First-principles data

Task: estimate the DFT-HSE06 result for C on Si's site next to Mg on Si's site in 4H-SiC (space group P63mc) (4H polytype, charge +1, spin 3/2, on the hexagonal site of Si and the quasi-cubic site of Si, about Cs symmetry, nucleus: Si with 4 C at 1.85 to 1.88 Å, 1.85 Å from the atom with the most spin, mean of 2 alike) (remark: the isotropic part lacks core polarization).
Answer: principal ²⁹Si hyperfine value (smallest in size) 15.9 MHz, principal ²⁹Si hyperfine value (middle in size) 17.5 MHz and principal ²⁹Si hyperfine value (largest in size) 18.4 MHz

Q: What does DFT-r2SCAN give for the pair of substitutional Ge on the Si site and off-centre substitutional C on the Ni site in nickel silicide (NiSi) (space group Pnma, no. 62) (MnP type structure, 96-site supercell, 3.41 Å apart, on lattice sites 3.93 Å apart, sharing 1 host neighbour, C beside 4 Si and 1 Ni)?
A: The shortest C-Si distance is 1.89 Å and the displacement of C off the lattice site is 0.91 Å.

Q: What does r2SCAN+rVV10 give for a free-standing wurtzite (P6_3mc) ZnO(0001) slab with 6 cation layers (2×2 cell, with 1 × (O²⁻ added on the positive face and O²⁻ taken off on the negative face) per 36 Å² cell) (remark: not checked against measurements)?
A: The mean cation Bader charge in cation layer 1 (counted from the polarization's positive face) is 1.24 e, the mean cation Bader charge in cation layer 2 (counted from the polarization's positive face) is 1.26 e, the mean cation Bader charge in cation layer 3 (counted from the polarization's positive face) is 1.27 e, the mean cation Bader charge in cation layer 4 (counted from the polarization's positive face) is 1.27 e, the mean cation Bader charge in cation layer 5 (counted from the polarization's positive face) is 1.27 e and the mean cation Bader charge in cation layer 6 (counted from the polarization's positive face) is 1.21 e.

Q: What does optB88-vdW//rev-vdW-DF2 give for the reaction PtF6(g) + 3/2 (CH3)2NNH2(g) → Pt(s) + CH3NCH2(g) + HCN(g) + 1/2 N2(g) + 6 HF(g) (remark: this method missed its lab check, putting depositions too far uphill)?
A: The electronic reaction energy is -6.41 eV, the reaction free energy with each gas at 1 bar (200 °C) is -10.97 eV, the reaction free energy with each gas at 1 bar (300 °C) is -11.83 eV and the reaction free energy with each gas at 1 bar (400 °C) is -12.70 eV.

Q: What does r2SCAN molecular dynamics give for one impact of a neutral 25 eV Cl atom on Si(100)-(2×1) with Cl-saturated dimers (1 Cl on each dimer Si) (incident along the normal, on a line that passes 1.91 Å from Si 1.2 Å below the top and 0.14 Å from Si 2.5 Å below the top, slab at 0 K, depths below the host's highest atom, negative above it) (remark: one trajectory, not a mean)?
A: The kinetic energy of the slab (at 545.4 fs) is 3.45 eV.

Q: What does rev-vdW-DF2 give for the reaction TiCpCl3* → Ti(cyclo[CCHCHCHCH])Cl3* + H* on Al-terminated γ-TiAl(110) precovered with 3.7 CH3CH(CH2)CH3 per nm² (1.37 nm² cell) (remark: the surface itself rearranges; the layer rearranges into a higher form than its reference, and a lower one may exist; may include a further rebuilding of the surface)?
A: The C-H distance in the transition state (breaking bond) is 1.54 Å, the magnitude of the transition state's imaginary frequency (rigid slab) is 969 cm-1, the net Bader charge on the adsorbate in the transition state is -1.81 e and the zero-point correction to the forward barrier is -0.21 eV.

Task: estimate the ωB97M-V/C-PCM//B3LYP-D4 result for the Si-N cleavage reaction in silicon nitride wet etching by aqueous OH⁻ (model cluster Si(NH<sub>2</sub>)<sub>2</sub>(OH)-NHSiH<sub>3</sub>) (6 further explicit waters, etchant at 1 mol/L, associative path) (remark: this method missed its lab check).
Answer: Gibbs energy of the fourth transition state relative to the separated reactants (H transfer, 25 °C) 43.6 kJ/mol, Gibbs energy of the fourth intermediate relative to the separated reactants (adduct, 25 °C) 38.6 kJ/mol, Gibbs energy of the fifth transition state relative to the separated reactants (Si-N breaks and H transfer, 25 °C) 41.9 kJ/mol and Gibbs energy of the product complex relative to the separated reactants (25 °C) -27.0 kJ/mol

Task: estimate the HSE06 on r2SCAN geometries result for an H atom (neighbours Ga at 1.56 Å (which has 2 O); nearest O at 2.41 and 2.59 Å) at an O vacancy with one H 2.1 Å away (charge 0; as H on metal; the missing O was bonded to 3 Ga; the metals nearest to the vacant site are Ga at 1.1 Å, Ga at 1.8 Å, Ga at 3.0 Å, Ga at 3.5 Å and Ga at 3.7 Å) in amorphous Ga2O3 (remark: not checked against measurements; a learned potential made the glass; this form is never the stable one in HSE06).
Answer: isotropic ¹H hyperfine coupling 299 MHz, principal ¹H hyperfine value (smallest in size) 296 MHz, principal ¹H hyperfine value (middle in size) 300 MHz and principal ¹H hyperfine value (largest in size) 302 MHz

Task: estimate the HISS result for P_In near the Al<sub>2</sub>O<sub>3</sub>/In-terminated InP(001) interface (0.9 Å into the InP from interface 1, the upper cation-terminated (001) face of InP against Al2O3, at a site bonded to 2 O + 2 P) (remark: one site in one model; one charge is only metastable; includes a wider rearrangement of the stack; not converged with the cell's size; the same calculation in HSE06 missed its lab check).
Answer: transition level above valence band of InP (0/-1) 1.99 eV and transition level above valence band of InP (-1/-2) 2.04 eV

Q: What does ωB97M-V/SMD//B3LYP-D4 give for the second transition state in the aqueous cleavage of the Si-O bond of Si(OH)3-OAl(OH)2(H2O) (a cluster model of a silicate of Al) by water (3 further explicit waters, in pure water, associative path; at this point: H transfer)?
A: The Si-O Wiberg bond order (bond to the leaving group) is 0.56, the intrinsic atomic orbital charge on the central Si is 1.89 e and the intrinsic atomic orbital charge on the leaving O is -0.83 e.

Q: What does DFT-PBEsol give for the band of the Mo-O stretch of O bonded to Mo (one mode per cell) at the reacting site before the step O-H* + O-MoO2Cl* → (O)2MoO2* + HCl (earlier: MoO2Cl2 binds at O-H and loses Cl as HCl) on hydroxylated monoclinic HfO<sub>2</sub>(001) (bridging OH density 7.6 nm⁻²) (1.1 nm² cell) (remark: such values missed their lab check in r2SCAN+rVV10)?
A: The harmonic wavenumber is 977 cm-1.

Q: What does DFT-HSE06 give for S<sub>N</sub>–V<sub>N</sub> in wurtzite AlN (space group P6<sub>3</sub>mc, no. 186) (charge +1, spin 1/2, about C1 symmetry, nucleus: Al with 3 N at 1.87 to 1.89 Å, 3.12 Å from the atom with the most spin) (remark: the isotropic part lacks core polarization)?
A: The principal ²⁷Al hyperfine value (smallest in size) is 143 MHz, the principal ²⁷Al hyperfine value (middle in size) is 145 MHz and the principal ²⁷Al hyperfine value (largest in size) is 184 MHz.